DFT results

formula, space group, case, method, remark, result
Si, -, "C–F defect pair (C_Si–F_i), charge 0, spin 1/2, about Cs symmetry, nucleus: Si with 1 F at 1.75 Å and 3 Si at 2.33 Å, 3.54 Å from the atom with the most spin", HSE06 hybrid DFT, this charge is never the stable one; probably depends on the cell's size, net spin on the atom (in its Voronoi cell) 0.009 electrons; net s spin on the atom (in its PAW sphere) 0.002 electrons; net p spin on the atom (in its PAW sphere) 0.003 electrons
4H-CSi, P63mc, "interstitial B (B_i), spin-polarized, total moment 0 μB at charge state +1 and 1 μB at charge state 0, not the lowest-energy structure but a metastable one at charge state +1", HISS, one charge is never the lowest (negative U), mass-weighted displacement ΔQ between the charge states (+1/0) 1.03 amu^½ Å; largest displacement of an atom between the charge states (+1/0) 0.19 Å
bare TiN(100) surface, -, "reaction Zr(NMe2)4 → C8H23N4Zr* + H* (by C-H scission, on the surface's metal atoms; Zr(NMe2)4 = tetrakis(dimethylamido)zirconium) at a full inhibitor layer of acetic acid (bound by AcOH → C2H3O2* + ½ H2; 5.6 per nm²), 1.78 nm² supercell, gas pressure 10 Pa", transition-state theory on optB88-vdW//r2SCAN+rVV10, "not checked against measurements; from a constrained structure, not a true saddle; its electronic state is in doubt; the final products' energy is unknown; with estimated vibrations", "log10 of the net rate per site in s⁻¹, ignoring competing reactions (150 °C) -34.6; log10 of the net rate per site in s⁻¹, ignoring competing reactions (250 °C) -29.5; log10 of the net rate per site in s⁻¹, ignoring competing reactions (350 °C) -26.0"
oxygen vacancy in amorphous In–Ga–Zn–O (In:Ga:Zn = 4:1:1), -, model 3 (174 atoms/cell), HSE06 (relaxed in HSE06) + transition-state theory with r2SCAN prefactors, a learned potential made the glass; not checked against measurements, "log10 of the defect's diffusivity in cm²/s (at 100 °C, Fermi level at the conduction band minimum, with trapping at charge 0) -16.1; log10 of the defect's diffusivity in cm²/s (at 200 °C, Fermi level at the conduction band minimum, with trapping at charge 0) -13.1; log10 of the defect's diffusivity in cm²/s (at 300 °C, Fermi level at the conduction band minimum, with trapping at charge 0) -11.3; log10 of the defect's diffusivity in cm²/s (at 400 °C, Fermi level at the conduction band minimum, with trapping at charge 0) -9.9"